At the r²SCAN+rVV10 level, rhombohedral Al₂B₅N₄P₃ (R3m, No. 160) (at the lattice parameters of Al₂B₅N₄As₃) shows a near-Fermi-level density of states (DOS, window half-width ≈ 0.4 eV) of 0.118 states/eV per atom.
According to PBEsol+U+SOC, La6GdSe8 (Fm-3m) (remark: doubtful) has a near-Fermi-level density of states (DOS, window half-width ≈ 0.4 eV) of 0.487 states/eV per atom.
At the optB88-vdW level, Pt2PdSe6 (P-31c) shows a near-Fermi-level density of states (DOS, window half-width ≈ 0.4 eV) of 0.328 states/eV per atom.
At the vdW-DF2 level, tetragonal Hg₃Pb₃S₂Te₄ (P4mm, No. 99) shows a near-Fermi-level density of states (DOS, window half-width ≈ 0.4 eV) of 0.457 states/eV per atom.
According to LAK, Chevrel-phase AgMo₆Se₈ has a near-Fermi-level density of states (DOS, window half-width ≈ 0.4 eV) of 0.531 states/eV per atom.
At the AM05 level, monoclinic Al₇Ni₂Nb₂Ta (Cm, No. 8) (under 4 GPa) shows a near-Fermi-level density of states (DOS, window half-width ≈ 0.4 eV) of 0.598 states/eV per atom.
At the r²SCAN+rVV10 level, 4Hb-TaS₂ (+1.5% (0001) biaxial strain) shows a near-Fermi-level density of states (DOS, window half-width ≈ 0.4 eV) of 0.530 states/eV per atom.
At the rev-vdW-DF2 level, trigonal Sn₃MoS₂Se₆ (P3m1, No. 156) (remark: doubtful: the average over energy may be far from the value at the Fermi level itself, and can even change the other way) shows a near-Fermi-level density of states (DOS, window half-width ≈ 0.4 eV) of 0.354 states/eV per atom.
At the TM level, orthorhombic Ti₆Sc₂AsP₃ (Amm2, No. 38) shows a near-Fermi-level density of states (DOS, window half-width ≈ 0.4 eV) of 0.784 states/eV per atom.
According to LDA, triclinic C₄N₅Se₃ (P1̄, No. 2) (-2% (001) biaxial strain) (remark: doubtful: the average over energy may be far from the value at the Fermi level itself, and can even change the other way) has a near-Fermi-level density of states (DOS, window half-width ≈ 0.4 eV) of 0.183 states/eV per atom.
At the HSEsol level, cubic IrPt₇ (Fm3̄m, No. 225) shows a near-Fermi-level density of states (DOS, window half-width ≈ 0.4 eV) of 1.083 states/eV per atom.
According to r2SCAN, tetragonal Ir₄MnGe₆ (I4̄2m, No. 121) (at the lattice parameters of MnCo₄Ge₆) has a near-Fermi-level density of states (DOS, window half-width ≈ 0.4 eV) of 0.185 states/eV per atom, a spin polarization near EF of -20.50 %, a Voigt–Reuss–Hill shear modulus of 94.57 GPa, a Hill Young's modulus EH of 261.3 GPa, a C11 of 523.8 GPa and a C12 of 306.5 GPa.
At the PBEsol level, tetragonal CeAsSb (P4/nmm, No. 129) (remark: doubtful: the average over energy may be far from the value at the Fermi level itself, and can even change the other way) shows a near-Fermi-level density of states (DOS, window half-width ≈ 0.4 eV) of 1.761 states/eV per atom.
At the r²SCAN+SOC level, tetragonal AgSc₃CdMg (I4/mmm, No. 139) (+1% (110) biaxial strain) shows a near-Fermi-level density of states (DOS, window half-width ≈ 0.4 eV) of 0.876 states/eV per atom.
According to PBEsol, orthorhombic Cr₂HfN (Cmmm, No. 65) has a near-Fermi-level density of states (DOS, window half-width ≈ 0.4 eV) of 0.979 states/eV per atom.
According to BLYP, monoclinic Mg₆Ba₂Si₂Ge (Cm, No. 8) has a near-Fermi-level density of states (DOS, window half-width ≈ 0.4 eV) of 0.376 states/eV per atom.
At the r2SCAN level, monoclinic NiCoFe₂B₄ (Cm, No. 8) (remark: doubtful) shows a near-Fermi-level density of states (DOS, window half-width ≈ 0.4 eV) of 0.385 states/eV per atom, a spin polarization near EF of -9.40 %, a highest spin moment of any atom of 1.446 μB and an energy relative to the Amm2 ordering of -7.644 meV per atom.
According to OFR2, MnPtTe (R3m) has a near-Fermi-level density of states (DOS, window half-width ≈ 0.4 eV) of 0.233 states/eV per atom and a highest spin moment of any atom of 4.155 μB.
At the r2SCAN level, Ni12AlP3 (P4/mmm) shows a near-Fermi-level density of states (DOS, window half-width ≈ 0.4 eV) of 0.735 states/eV per atom.
According to optB88-vdW, monoclinic Mo₃NbS₇Se (Cm, No. 8) has a near-Fermi-level density of states (DOS, window half-width ≈ 0.4 eV) of 0.301 states/eV per atom.
At the PBEsol level, Ba2Os3O8 (C2/m) shows a near-Fermi-level density of states (DOS, window half-width ≈ 0.4 eV) of 0.598 states/eV per atom.
At the r2SCAN level, triclinic Sb₄As₂SeS₂ (P1̄, No. 2) (C2/m configuration) shows a near-Fermi-level density of states (DOS, window half-width ≈ 0.4 eV) of 0.162 states/eV per atom.
According to r²SCAN+SOC, Pd3TaTeSe7 (Pm) (+1.2% uniaxial strain along [001]) has a near-Fermi-level density of states (DOS, window half-width ≈ 0.4 eV) of 0.370 states/eV per atom.
According to PBEsol, monoclinic Ag₃Pd₃CaSr₂Ba₃ (C2, No. 5) (+1% (100) biaxial strain) has a near-Fermi-level density of states (DOS, window half-width ≈ 0.4 eV) of 0.511 states/eV per atom, an elastic strain energy of 1.192 meV per atom and an average of the two in-plane principal stresses (tension taken as positive) of 0.632 GPa.